B3LYP-D4/C-PCM gives the second intermediate in the aqueous cleavage of the Ge-H bond of GeH(SiH3)(OH)-H (a cluster model of SiGe) by OH⁻ (3 further explicit waters, etchant at 1 mol/L, associative path; at this point: with the bond broken and a new group on the center) a Ge–H distance to the leaving group of 3.472 angstrom. LAK with a full core hole on r²SCAN geometries predicts that an O atom (neighbours Ga at 1.85 Å (which has 4 O), Zn at 2.05 Å (4 O), Zn at 2.13 Å (5 O), In at 2.15 Å (5 O); 3.01 Å from the defect) at an O vacancy (charge 0; the missing O was bonded to 1 In, 1 Ga and 1 Zn; nearest metals Ga at 1.8 Å, In at 2.1 Å, Zn at 2.4 Å, Ga at 2.8 Å and Ga at 3.2 Å) in InGaZnO4 in the amorphous phase (remark: such values missed their lab check; a learned potential made the glass; it may ionize in a larger cell) has an O K-edge absorption onset shift relative to the same atom without the defect of -0.06 eV and an O K-edge XAS centroid shift vs. the same atom in the defect-free structure of 0.01 eV. DD-r²SCAN + one-dimensional multiphonon theory with HSE06 coupling predicts that Pd on Hf's site in monoclinic HfO2 [P21/c] (net spin 1 μB at charge +1 and 0 μB at charge 0) (remark: the host also self-traps holes; such values missed their lab check badly, and real capture can be far faster) has a σp (direct multiphonon, 300 K, q = 0) of 1.1e-14 cm². CCSD(T)//ωB97X-D3(BJ) predicts that gaseous NEtMe (name: ethylmethylaminyl radical) (remark: not checked against measurements) has an adiabatic ionisation potential (AIP) for forming the rearranged cation of 5.22 eV, a vertical first electron affinity of 0.43 eV and an anion vertical detachment energy of 0.69 eV. rev-vdW-DF2 gives gaseous Ni(C12H28NP2STe)2 (C12H28NP2STe has SMILES CC(C)P(=S)(N=P([Te-])(C(C)C)C(C)C)C(C)C) (from the crystal with space group P-1, 1 formula unit per primitive cell) a dipole moment μ of 1.29 D, a lowest harmonic frequency ω_min of 14 cm^-1, an average length of the Ni–S bonds of 2.203 angstrom and an average length of the Ni–Te bonds of 2.519 angstrom. r²SCAN+rVV10 predicts that antipolar Pbca ZrO2 co-doped with 12.5% La and 6.25% Ge on the cation sublattice and charge-compensated by 3.12% vacancies on the O sublattice (cell and ions relaxed to zero stress, single Zr26La4Ge2O62 SQS cell) (remark: the antipolar phase is strongly distorted) has a volume per cation of 34.90 Å^3. PBEsol + Boltzmann transport with a constant mean free path predicts that LaPd2As2 [I4/mmm] (r2SCAN structure) (remark: not checked against measurements) has an orbital contribution to the transverse MR ratio (3-axis avg., B·λ = 100 T·nm) of 1.0 %, an orbital contribution to the transverse MR ratio (3-axis avg., B·λ = 1000 T·nm) of 25 %, a longitudinal orbital MR ratio [ρ(B) − ρ(0)]/ρ(0) at Bℓ = 100 T nm, three-axis mean of 0.63 % and a longitudinal orbital MR ratio [ρ(B) − ρ(0)]/ρ(0) at Bℓ = 1000 T nm, three-axis mean of 14 %. PBEsol ΔSCF on HSE06 geometries predicts that the mean line of the regular O atoms inside the amorphous Al2O3 in a stack of a-ZrO2 on a-Al2O3 (remark: one small model of the interface; includes this model's interface dipole) has an O 1s core-electron binding energy shift (ΔCEBE), with the a-ZrO2 interior average set to zero of 0.85 eV. B3LYP-D4/C-PCM with 12 explicit outer waters gives [Ni(C7H5O2)(H2O)5]⁺ in aqueous solution (octahedral, triplet, ligand bound by 1 carboxyl O; ligand, in any protonation state: benzoate) a dav(Ni–O_carboxyl) of 2.074 angstrom, a d_avg(Ni–OH₂) of 2.106 angstrom, a number of hydrogen bonds donated to outer-sphere water molecules of 9 and a number of hydrogen bonds accepted from outer-sphere water molecules of 5. rev-vdW-DF2//r²SCAN+rVV10 gives the reaction PH3(g) → PH2* + H* (dissociative adsorption) at the two atoms of one dimer (bare Si and bare Si) on clean 2×1-reconstructed Si(001) surface with one C impurity just beneath the reaction site (surface supercell of 2.36 nm²) (remark: not checked against measurements; the adsorbed state is at another site) a precursor-state adsorption energy before reaction (negative = bound) of -1.09 eV. harmonic transition-state theory on RPBE//rev-vdW-DF2 predicts that the reaction SiH3OC(CF3)(CHC(CF3)(O))* → hfac* + SiH3* on Cu(111) (hfac: hexafluoroacetylacetonate) (remark: it probably has a faster way to split) has a log10 of the reverse rate constant in s⁻¹ at 300 °C, per site at unit coverages of 6.1 and a log10 of the reactive sticking probability at 300 °C of -18.1. r²SCAN-D4/SMD//B3LYP-D4 predicts that the aqueous cleavage of the Si-N bond of Si(OPO(OH)2)(OH)2-NHSiH3 (a cluster model of nitride in phosphoric acid) by H3PO4 (3 additional explicit water molecules, 1 M etchant, associative mechanism) (remark: this method missed its lab check; the change with temperature is unreliable; ωB97M-V's Si-N barriers are far below those from measured etch rates) has a log10 k (Eyring, per bond, k in s⁻¹, 80 °C, 1 M etchant) of 9.0 and a log10 k (Eyring, per bond, k in s⁻¹, 160 °C, 1 M etchant) of 9.7. ωB97M-V//ωB97X-D3(BJ) gives gaseous AlBrI (name: bromoiodoaluminium) an Al(3s) character of the hole left by vertical ionisation of 40 %, an I(5p) character of the hole left by vertical ionisation of 21 %, an Al(3p) character of the hole left by vertical ionisation of 20 %, a Br(4p) character of the hole left by vertical ionisation of 14 %, a portion of the vertically ionised orbital falling outside the shells occupied in the free atoms of 6 % and an RMS radius of the orbital vacated by vertical ionization of 2.1 angstrom. harmonic transition-state theory on optB88-vdW//rev-vdW-DF2 predicts that the reaction W(cyclo[CCHCHCHCH])(Cp)* → W(Cp)* + cyclo[CCHCHCHCH]* on W(110) (remark: the same calculation in rev-vdW-DF2 missed its lab check on barriers) has a log10(kf/s⁻¹) at 200 °C of 3.2, a log10(kf/s⁻¹) at 300 °C of 4.9, a log10(kf/s⁻¹) at 400 °C of 6.1 and a log10 of the reverse rate constant in s⁻¹ at 300 °C, per site at unit coverages of 9.7. r²SCAN+rVV10 gives lanthanum-doped Ga0.75Sc0.25N, hexagonal BN-like polymorph with planarity enforced, 2.08% cation-site doping (cell and ions relaxed to zero stress, single Ga35Sc12LaN48 SQS cell) an effective coordination number (ECN) of Ga of 3.9, a mean bond distance of Ga to its bonded neighbours of 1.989 angstrom, an effective coordination number (ECN) of Sc of 4.6, a mean bond distance of Sc to its bonded neighbours of 2.119 angstrom, an effective coordination number (ECN) of La of 4.7 and a mean bond distance of La to its bonded neighbours of 2.329 angstrom. r²SCAN+rVV10 predicts that the etch step *AlCl2 + *Cl → AlCl3(g) (the Al is an adatom, and takes Cl from the terrace) on Al(111) with 5.4 Cl/nm² on the terrace (cell area 1.10 nm²) (remark: not checked against measurements) has a ΔE‡ of 0.17 eV and an effective barrier including desorption, defined as the largest rise from any state to a later state of 0.99 eV. ωB97X-D3(BJ) predicts that gaseous CClBr⁻ (doublet, anion of: bromochloromethylene) has a ZPE correction of 0.075 eV. r²SCAN+rVV10 predicts that MoCl5 adsorbed on a full inhibitor layer of trichloro(propyl)silane (bound by Si(nPr)Cl3 + H* → SiC3H7Cl2* + HCl; 2.7 per nm²) on a-Al2O3 (7.2 OH/nm²) (supercell area of 1.11 nm²) (remark: not checked against measurements; one patch of a glass that a learned potential made; the slab has a lower form) has an energy of molecular adsorption, with negative values meaning bound of -0.83 eV. DFT (r2SCAN) predicts that the Cu adatom on Al-terminated θ-CuAl2(001) (bulk-terminated, minimum-surface-energy termination) (remark: not checked against measurements) has an attempt frequency ν0 from Vineyard's formula of 5.1 THz and a TS imaginary frequency (magnitude) of 1.7 THz. RPBE-D3//r²SCAN+rVV10 gives SiHCl3 adsorbed on Si(111), with one H on each top Si atom (coverage 0.87 per nm², intact) (remark: not checked against measurements) a binding energy to the surface (negative if bound) of -0.28 eV. DFT (r2SCAN) gives a Zn atom (bonded to 4 O; 3.36 Å from the defect) at interstitial H (charge +1; as a hydroxyl; nearest metals Zn at 2.4 Å, Zn at 2.6 Å, In at 2.7 Å, In at 2.9 Å and Zn at 3.0 Å) in non-crystalline In–Ga–Zn oxide with [In]:[Ga]:[Zn] = 5:1:6 (remark: not checked against measurements; a learned potential made the glass; without the cell's charged background, about 0.2 eV higher per unit of positive charge; with the core hole its sign may differ) an initial-state contribution to the Zn 1s binding energy shift from the average over Zn atoms in the defect-free film of 0.02 eV and a defect-induced initial-state shift in the Zn 1s binding energy of the same atom of 0.01 eV. LAK on r²SCAN geometries predicts that a Zn atom (with a share of the trapped electrons; neighbours O at 1.94, 1.98 and 2.02 Å; nearest metal In at 2.80 Å; 2.51 Å from the defect) at interstitial H (charge -1; as a hydroxyl; nearest metals In at 2.3 Å, Zn at 2.4 Å, In at 2.5 Å, Zn at 2.5 Å and In at 2.7 Å) in non-crystalline In–Ga–Zn oxide with [In]:[Ga]:[Zn] = 4:1:1 (remark: such values missed their lab check; a learned potential made the glass; it may ionize in a larger cell; metals trap two of the electrons, and in HSE06 such forms are almost never as stable as charge +1) has a ⁶⁷Zn quadrupolar coupling constant C_Q of 18.5 MHz and an EFG asymmetry parameter η of 0.12. transition-state theory on rev-vdW-DF2//r²SCAN+rVV10 gives the etch step (*O)3Si(CH3) + H2O(g) → (*O)2Si(CH3)(OH) + *OH (H2O breaking the Si-O back bond) on amorphous SiO2 with a surface Si-CH3 density of 4.1 nm⁻² (at the silicon atom originally bound to oxygen at 1.61, 1.64 and 1.66 Å and to carbon at 1.84 Å, with the 1.66 Å bond being cleaved, 1.45 nm² slab model) (remark: r2SCAN+rVV10 missed its lab check on barriers; may include the release of crowding strain; one patch of a glass that a learned potential made; one site of one small amorphous model) a log10 reaction rate (s⁻¹ per free site, from gas, 1 Torr, 25 °C) of -15.3, a log10 reaction rate (s⁻¹ per free site, from gas, 1 Torr, 250 °C) of -7.7, a log10 reaction rate (s⁻¹ per free site, from gas, 1 Torr, 600 °C) of -3.5, a log10(k/s⁻¹) for barrier crossing from the adsorbed state at 25 °C of -11.9, a log10(k/s⁻¹) for barrier crossing from the adsorbed state at 250 °C of -1.8 and a log10(k/s⁻¹) for barrier crossing from the adsorbed state at 600 °C of 3.5. a collision-limit estimate on PBE0-D3(BJ) predicts that the gas-phase reaction [WOF4]2 → 2 WOF4 (remark: not checked against measurements; at the collision or kT/h limit) has a maximum possible log10 k∞ at 200 °C, k∞ in s⁻¹ of 13.0, a maximum possible log10 k∞ at 300 °C, k∞ in s⁻¹ of 13.1 and a maximum possible log10 k∞ at 400 °C, k∞ in s⁻¹ of 13.1.